When a P atom occupying an As lattice site (3-fold site) in MoNiAs (P-62m, #189) (1 out of 9) is calculated with r2SCAN+SOC, the DOS near E_F (about ±0.4 eV) is 0.670 states/eV per atom.

When Ba2AlTe4 (P2_1/m, #11) is calculated with vdW-DF3-opt2 (remark: doubtful: the k-points may have missed a band edge, or a crossing of bands), the DOS near E_F (about ±0.4 eV) is 0.050 states/eV per atom.

We ran HSE03 on CoRh2SeS3 (R-3m, #166) and found that its DOS near E_F (about ±0.4 eV) is 0.519 states/eV per atom.

We ran DFT-HSE06 on a neutral Ge vacancy defect (4-fold site) in Ca2AgZn4Ge3 (P-4m2, #115) (simulation box of 30 atoms) (remark: doubtful: the cell's symmetry or starting geometry may have kept it from a lower structure) and found that its DOS near E_F (about ±0.4 eV) is 0.295 states/eV per atom.

When a neutral Mg vacancy in Mg2YAg (Cmcm) (32-atom cell) is calculated with r2SCAN+SOC, the DOS near E_F (about ±0.4 eV) is 0.610 states/eV per atom.

We ran DFT-PBEsol on Te substituting for Cl (site 1 of 2) in Cs2AgPbCl6 (I4/m) (1 in 18) and found that its DOS near E_F (about ±0.4 eV) is 0.302 states/eV per atom.

We ran DFT-HSE06 on a Si atom occupying a Ge lattice site (site 1 of 2) in Y8Ge5Te (I-4, #82) (1 out of 10) and found that its DOS near E_F (about ±0.4 eV) is 0.615 states/eV per atom.

We ran rMS-RPBEl on Co3Si (P6_3/mmc, #194) and found that its DOS near E_F (about ±0.4 eV) is 0.945 states/eV per atom.

We ran DFT (LDA) on a Sb atom occupying a Bi lattice site (next to 6 Hf) in ordered Hf1.5Ti0.5BiP (P3m1, #156) (1 out of 8) and found that its DOS near E_F (about ±0.4 eV) is 0.367 states/eV per atom.

When Fe2Pd (Fd-3m, #227) is calculated with rMS-RPBEl, the DOS near E_F (about ±0.4 eV) is 0.625 states/eV per atom, the spin polarisation of the electronic states near the Fermi level is -29.78 % and the largest local spin magnetic moment μ_spin is 2.759 μB.

We ran PBEsol+D4 on a neutral Al-on-U antisite defect in UAu2Al2 (Cmme, #67) (simulation box of 30 atoms) (remark: not the ground state) and found that its DOS near E_F (about ±0.4 eV) is 1.457 states/eV per atom, its spin polarisation of the electronic states near the Fermi level is 64.56 %, its net spin magnetic moment per cell is 12.32 μB and its largest local spin magnetic moment μ_spin is 2.264 μB.

When Si substituting for Ga in Hf4ZnGa (P4/mcc) (1 in 4) is calculated with AM05, the DOS near E_F (about ±0.4 eV) is 1.062 states/eV per atom.

We ran DFT-HSE06 on a neutral Ag vacancy defect in Li2CaAg2As2 (R-3m, #166) (simulation box of 28 atoms) and found that its DOS near E_F (about ±0.4 eV) is 0.117 states/eV per atom.

When a Cd atom occupying a Zn lattice site (next to 12 Ni, 1 Zn and 3 Zr) in ZrNi8Zn3 (P3m1, #156) (1 out of 9) is calculated with r2SCAN+SOC, the DOS near E_F (about ±0.4 eV) is 0.959 states/eV per atom.

When Cd substituting for Zn in Ir3Zn (I4/mmm) (1 in 8) is calculated with r2SCAN+SOC, the DOS near E_F (about ±0.4 eV) is 0.618 states/eV per atom.

When a neutral Rh vacancy defect (next to 8 Rh and 4 Ru) in RuRh5Pd2 (I4/mmm, #139) (simulation box of 32 atoms) is calculated with DFT-r2SCAN, the DOS near E_F (about ±0.4 eV) is 1.349 states/eV per atom.